gas-phase dissociative electron attachment e⁻ + Ti(NCO)(NMe2)3 → Ti(NCO)(NMe2)2 + NMe2⁻ by B2GP-PLYP-D3(BJ)//ωB97X-D3(BJ) (remark: not checked against measurements) → 0 K thermochemical threshold energy 3.19 eV
polar orthorhombic (Pca21) Hf0.5Zr0.5O2 with Ba on 6.25% of the cation sites and Nb on 12.5% of the cation sites, stress-free, one quasi-random Hf13Zr13Nb4Ba2O64 cell, uniform polarization reversal with oxygen crossing the cation planes, through Pbcm by r2SCAN+rVV10 (remark: not checked against measurements) → polarisation switching barrier 81.6 meV per formula unit, relative energy of the reversed state (initial state = 0, dopants not redistributed) 1.8 meV per formula unit, ferroelectric polarization P<sub>s</sub> along c, half of the total reversal 2P_s 63.0 μC/cm2
Ge(001)-(2×1):Cl surface, apart from the reacting sites, reaction SnCl2(g) → SnCl2* (addition to dangling bonds; the Sn atom bridges the two sites) at the two atoms of one dimer (bare Ge and bare Ge), 2.56 nm² cell by r2SCAN+rVV10 (remark: this method missed its lab check on barriers; no saddle was found; the barrier from the intact adsorbed state is unknown) → ΔE‡ (from the start of the path) 0.00 eV
SiCH3 adsorbed on Pt(111) by rev-vdW-DF2 (remark: this method missed its lab check) → energy of formation from CH<sub>4</sub>(g), SiH<sub>4</sub>(g) and H<sub>2</sub>(g) -2.34 eV
Ga3AlP4 [P-43m], vanadium (V, which isn't a vacancy) on Ga's site, an ordered alloy by r2SCAN with HSE06 band edges (remark: this method missed its lab check on levels) → ZPL energy for hole capture by the -1 charge state 1.80 eV, lattice relaxation energy for hole capture by the -1 charge state 0.16 eV, ⟨ħω⟩ (h⁺ capture, initial q = -1) 32 meV, lower bound on the electron–phonon coupling strength (Huang–Rhys S) for hole capture at defect charge -1 4.9, classical barrier for nonradiative hole capture in charge state -1 4.36 eV, PL FWHM (300 K, hole capture, initial charge -1) 0.22 eV
tetragonal SrTiO3 [I4/mcm], F on O's site next to a vacancy of Ti, charge -3, on the O site with 2 Ti at 1.96 Å and 4 Sr at 2.67 to 2.85 Å, atom: F with 1 Ti at 2.03 Å and 4 Sr at 2.54 to 2.79 Å, part of the defect by HSE06 ΔSCF on r2SCAN geometries (remark: such values missed their lab check, which had only other elements) → ΔE<sub>B</sub>(F 1s) relative to F_O (q = +1) -0.95 eV
reduced-density amorphous InGaZnO<sub>4</sub> (ρ = 4.75 g cm⁻³), Ga atom (bonded to 4 O; 3.56 Å from the defect) at interstitial H (charge -1; as a hydroxyl; nearest metals In at 2.5 Å, Zn at 2.7 Å, Zn at 2.7 Å, In at 3.6 Å and Ga at 3.6 Å) by DFT-r2SCAN (remark: not checked against measurements; a learned potential made the glass; metals trap two of the electrons, and in HSE06 such forms are almost never as stable as charge +1; without the cell's charged background, about 0.2 eV higher per unit of positive charge; with the core hole its sign may differ) → initial-state chemical shift of the Ga 1s binding energy from its mean in the defect-free film -0.04 eV, initial-state gallium 1s core-electron binding energy minus that of the same atom without the defect -0.10 eV
β-Si<sub>3</sub>N<sub>4</sub>(0001) functionalized with NH<sub>2</sub> at 6.0/nm² and NH at 6.0/nm², band of the rock of NH2 bonded to Si (one mode per cell) at the reacting site before the step N-MoCl4* + NH3 → N-MoCl3(NH2)* + HCl (earlier: MoCl5 binds at N-H and loses Cl as HCl; one surface proton had also moved), 1.5 nm² cell by r2SCAN+rVV10 → relative contribution of the named vibration to the band 80 %
amorphous In-Zn oxide (In:Zn = 5:1), O atom (bonded to 2 In and 2 Zn; 3.72 Å from the defect) at an O vacancy holding one H (charge -1; as H on metal; the missing O was bonded to 3 In; nearest metals In at 1.9 Å, In at 2.0 Å, In at 3.4 Å, In at 3.5 Å and Zn at 3.5 Å) by DFT-r2SCAN (remark: such values missed their lab check; a learned potential made the glass; it may ionize in a larger cell; metals trap two of the electrons, and in HSE06 such forms are almost never as stable as charge +1) → ¹⁷O QCC (C_Q) 3.63 MHz, electric field gradient asymmetry parameter 0.40
amorphous In-Ga-Zn-O (In:Ga:Zn = 3:1:1), O atom (neighbours In at 2.03 Å (which has 6 O), In at 2.05 Å (6 O), In at 2.10 Å (6 O)), defect-free, quenched sample 8, 1 eV broadening, energy scale calibrated to ZnO's measured peak by r2SCAN with half a core hole (remark: such values missed their lab check; a learned potential made the glass) → O K-edge onset energy (σ = 0.25 Mb) 531.40 eV, normalized first moment of the O K-edge XAS spectrum over 528–548 eV 538.73 eV, O K-edge XAS peak position (1st of 4 peaks) 533.1 eV, position of the 2nd of 4 oxygen K-edge absorption peaks 535.2 eV, oxygen K-edge NEXAFS peak position (3rd peak out of 4) 538.5 eV, X-ray absorption peak energy E<sub>p</sub> (O K edge, 4th of 4 peaks) 541.5 eV
Si-O bond breaking in SiH(CH<sub>3</sub>)<sub>2</sub>-OSiH<sub>3</sub> by water attack aided by H<sub>3</sub>PO<sub>4</sub> in water, as a cluster model of a silylated oxide or low-k film, 3 further explicit waters, etchant at 1 mol/L, associative path by LC-ωPBE-D3(BJ)/SMD//B3LYP-D4 (remark: this method missed its lab check; in ωB97M-V/SMD it lies below a neighboring minimum, so is no barrier from that side) → Gibbs free energy of TS2 (Si–O bond cleavage with H transfer) relative to the separated reactants at 25 °C 90.6 kJ mol⁻¹
wurtzite AlN [P63mc], Ga on Al's site next to S on N's site, charge 0, spin 1/2, about Cs symmetry, nucleus: Al with 4 N at 1.89 to 1.92 Å, 2.64 Å from the atom with the most spin, mean of 2 alike by r2SCAN on HSE06 geometries (remark: the sign means little, as η is near 1) → ²⁷Al nuclear quadrupole coupling constant (NQCC) -1.93 MHz
surface reaction Si<sub>3</sub>H<sub>8</sub>_ad → SiH<sub>3</sub>SiH<sub>2</sub>SiH<sub>2</sub>_ad + H_ad on Si-terminated NbSi<sub>2</sub>(10-12) in the presence of 9.1 coadsorbed Cl per nm², 1.53 nm² cell by harmonic transition-state theory on r2SCAN+rVV10//rev-vdW-DF2 (remark: the same calculation in rev-vdW-DF2 missed its lab check on clean surfaces' barriers; the layer has a lower arrangement that the search missed; the surface itself rearranges; the layer rearranges into a higher form than its reference, and a lower one may exist; the search may have missed a lower arrangement of the layer; may include a further rebuilding of the surface; the barrier may be far too high, as the top wasn't joined to the reactant; getting through the layer probably has a higher barrier; no saddle, as the path falls straight to the products; further bonds break past the saddle) → decadic logarithm of the reactive sticking coefficient at 300 °C in the absence of blocking by the layer -8.3
interstitial C near the interface of nitrided SiO2 on the polar faces of 4H-SiC, 1.2 Å into the amorphous SiO2 from interface 1, the Si face, (0001), of 4H-SiC against nitrided SiO2, bonded to 1 C + 1 H at charge +2, bonded to 1 C + 1 H + 2 Si at charge -2 by DFT-HSE06 (remark: one site in one model; the defect moves or rebonds away from this site; this method missed its lab check; includes rebonding) → optical transition level for charge +1 → 0 above E<sub>V</sub> of 4H-SiC 2.45 eV, structural relaxation energy after vertical charging, q = +1 to q = 0 1.57 eV, 1D configuration coordinate offset ΔQ, charge states +1/0 13.2 amu^½ Å
interstitial hydrogen near the interface between amorphous La<sub>2</sub>O<sub>3</sub> and the underlying amorphous SiO<sub>2</sub>, 3.5 Å into the amorphous SiO2 from interface 2, bonded to 1 O at charge +1, bonded to 1 Si at charge -1, Fermi level at the VBM of amorphous La2O3, against H2 molecules by DFT-HSE06 (remark: one site in one model; not checked against measurements) → formation energy for a defect charge of 0 2.32 eV
As monovacancy near the interface of HfO<sub>2</sub>-capped, Ga-terminated GaAs(001), 1.8 Å into the GaAs from interface 1, the upper cation-terminated (001) face of GaAs against HfO2, at a site bonded to 4 Ga by DFT-HSE06 (remark: one site in one model; a metastable level; this method missed its lab check; includes rebonding) → position of the vertical +3 → +2 level above the top of the valence band of GaAs 1.01 eV, structural relaxation energy after vertical charging, q = +3 to q = +2 0.65 eV, position of the vertical +2 → +3 level above the top of the valence band of GaAs -0.37 eV, structural relaxation energy after vertical charging, q = +2 to q = +3 0.73 eV, 1D configuration coordinate offset ΔQ, charge states +3/+2 9.7 amu^½ Å
HfAl<sub>2</sub>O<sub>5</sub> with an amorphous structure, reaction Hf-O + HBr → Hf-Br + H-O of one molecule with one Hf-O bond, at one 2.96 Å bond picked as typical, with the attacked Hf bonded to 6 O, and the leaving O to 3 Al at angles of 74°, 77° and 136° to the bond by r2SCAN+rVV10 (remark: a learned potential made the glass; other bonds change too; the molecule falls apart with no barrier; includes a settling of the glass itself; the search may have missed a lower form; counted from a lower form of the glass) → ZPE correction to the reaction energy (from the gas-phase molecule and pristine glass) 0.17 eV
aqueous [WOCl<sub>2</sub>(OH)(H<sub>2</sub>O)<sub>2</sub>] + H⁺ + e⁻ ⇌ [WCl<sub>2</sub>(OH)<sub>2</sub>(H<sub>2</sub>O)<sub>2</sub>] by ωB97M-V/C-PCM//B3LYP-D4 with no outer waters (remark: the same calculation in ωB97M-V/SMD missed its lab check) → E°_red (vs. SHE) -0.42 V
gas-phase ligand exchange TiHCpCl2 + BH3 → TiH2CpCl + BH2Cl by collision-limit rate theory on PBE0-D3(BJ)//ωB97X-D3(BJ) (remark: not checked against measurements; no saddle was found, and the real rate may be far lower; the pair may be trapped as a complex) → upper-bound log₁₀[k<sub>∞</sub>(100 °C)/(cm³ molec⁻¹ s⁻¹)] -21.2, upper-bound log₁₀[k<sub>∞</sub>(200 °C)/(cm³ molec⁻¹ s⁻¹)] -18.4, upper-bound log₁₀[k<sub>∞</sub>(300 °C)/(cm³ molec⁻¹ s⁻¹)] -16.6, upper-bound log₁₀[k<sub>∞</sub>(400 °C)/(cm³ molec⁻¹ s⁻¹)] -15.3
amorphous oxide of In and Ga in the atomic ratio 1:1, In atom (with a share of the trapped electrons; neighbours O at 2.15, 2.15, 2.16 and 2.32 Å; nearest metal Ga at 2.96 Å; 1.74 Å from the defect) at an O vacancy (charge 0; the missing O was bonded to 3 In and 1 Ga; nearest metals In at 1.7 Å, Ga at 1.8 Å, In at 2.2 Å, In at 2.6 Å and Ga at 3.0 Å) by LAK on r2SCAN geometries (remark: such values missed their lab check, which had only other elements; a learned potential made the glass) → ¹¹⁵In quadrupolar coupling constant C_Q 153 MHz, electric field gradient asymmetry parameter 0.54
WCl adsorbed on Si-terminated tetragonal WSi2(112) precovered with 4.8 I per nm², 1.24 nm² cell by rev-vdW-DF2 (remark: this method missed its lab check on clean surfaces) → formation energy relative to W(s), HCl(g) and H<sub>2</sub>(g) -0.32 eV, ΔΔE_ads vs. clean surface (positive = weaker binding) 0.73 eV
one adsorbed Na atom on an Pd(100) substrate by transition-state theory on r2SCAN+rVV10 with PBEsol's prefactor (remark: this method missed its lab check on barriers; the slab's magnetism may be an artefact) → Γ<sub>hop</sub> per path in the easiest direction at 25 °C 7.4e+09 s⁻¹, Γ<sub>hop</sub> per path in the easiest direction at 100 °C 2.3e+10 s⁻¹, Γ<sub>hop</sub> per path in the easiest direction at 250 °C 8.6e+10 s⁻¹
single Co adatom at an A step (with a square microfacet) of Ru(0001) by transition-state theory on PBEsol (remark: the same calculation in r2SCAN+rVV10 missed its lab check on barriers) → hop-over (roll-over) step-descent rate per path at 25 °C 1.2 s⁻¹, hop-over (roll-over) step-descent rate per path at 100 °C 390 s⁻¹, hop-over (roll-over) step-descent rate per path at 250 °C 280000 s⁻¹, hop-over (roll-over) step-descent rate per path at 400 °C 1.1e+07 s⁻¹
BP [F-43m], P on B's site at the B core of the 30° Shockley partial, Burgers vector 1/6⟨112⟩, line along ⟨110⟩, glide plane (111), core structure: glide set, with its core atoms paired along the line, one defect per 12.8 Å of line by HSE06 on r2SCAN geometries (remark: not checked against measurements) → lowest-formation-energy charge state in the dislocation core, E<sub>F</sub> at midgap 2 e, thermodynamically stable defect charge state in bulk, midgap Fermi level 2 e, +2/+1 charge-state transition energy in the bulk crystal, away from the dislocation, referenced to the bulk valence band edge 1.25 eV, +1/0 charge-state transition energy in the bulk crystal, away from the dislocation, referenced to the bulk valence band edge 1.65 eV
corundum (aluminum(III) oxide), W-for-Al substitution (W<sub>Al</sub>), net spin 2 μB at charge +1 and 3 μB at charge 0 by DFT-HSE06 (remark: a lower state was found; such barriers missed their lab check, and real ones can be far lower) → classical thermal barrier for electron capture from the 1D configuration-coordinate model, starting charge state +1 1.66 eV, E<sub>b</sub> (Marcus), electron capture, q = +1 1.67 eV, classical hole trapping barrier from configuration-coordinate potential energy curves, defect charge 0 before capture 2.46 eV, ΔE<sub>b</sub> for h⁺ capture (Marcus), initial charge state 0 2.30 eV
bare hexagonal La<sub>2</sub>O<sub>3</sub>(0001) after exchange of 3.3 O/nm², each for 2 Br, removal of one surface atom as LaBr3(g), 1.20 nm² cell by HSE06//r2SCAN+rVV10 (remark: not checked against measurements; a rebuilt layer, which a real surface needn't reach; an upper bound) → lowest removal energy found among the sites, with any ligands supplied by the surface 4.89 eV
MgZn<sub>3</sub>Se<sub>4</sub> [P-43m], Rh-for-Zn substitution (Rh<sub>Zn</sub>), an ordered alloy by DD-RSH-CAM → lowest thermodynamically stable charge state -1 e
(1,3-cyclohexadiene)(methylcyclopentadienyl)iridium adsorbed on bare Cu(111), coverage 0.67 per nm², intact by rev-vdW-DF2 (remark: the same calculation in r2SCAN+rVV10 missed its lab check; partly dissociated, with a bond stretched by over 18%) → E<sub>ads</sub> (negative for stable adsorption) -0.79 eV
3C-gallium monophosphide, interstitial H (H<sub>i</sub>), net spin 1 μB at charge 0 and 0 μB at charge -1, in a metastable form at charge 0 by DFT-r2SCAN (remark: one charge is never the lowest (negative U); the carrier changes its orbital on the way; such barriers missed their lab check, and real ones can be far lower) → ΔE<sub>b</sub> for h⁺ capture (Marcus), initial charge state -1 0.00 eV
gaseous IrBr(CO), name: bromo(carbonyl)iridium by G0W0@ωB97X-D3(BJ)//ωB97X-D3(BJ) (remark: not checked against measurements) → binding energy of occupied level 1, counted from the highest, with levels of like energy grouped 9.4 eV, binding energy of occupied level 2, counted from the highest, with levels of like energy grouped 9.6 eV, binding energy of occupied level 3, counted from the highest, with levels of like energy grouped 10.1 eV, binding energy of occupied level 4, counted from the highest, with levels of like energy grouped 10.9 eV, binding energy of occupied level 5, counted from the highest, with levels of like energy grouped 11.2 eV, binding energy of occupied level 6, counted from the highest, with levels of like energy grouped 11.4 eV
clean Al(111) surface, C atom (in CO; bonded to O, and to Al of the surface) of reacted CO2 (split into O (on Al) and CO (on Al)), coverage 0.91 per nm² by PBEsol ΔSCF on r2SCAN+rVV10 geometries (remark: its lab check passed, but had no case like this; other products may be lower) → C 1s binding energy (referenced to the Fermi level, calibrated to one measured line) 285.84 eV
gaseous Se(tBu)2, name: bis(tert-butyl)selenium by r2SCAN-D4//ωB97X-D3(BJ) (remark: not checked against measurements; the ion is at best metastable) → adiabatic electron affinity (anion is a weakly bound complex of fragments) 0.02 eV, vertical detachment energy of the anion (weakly bound fragments) 1.94 eV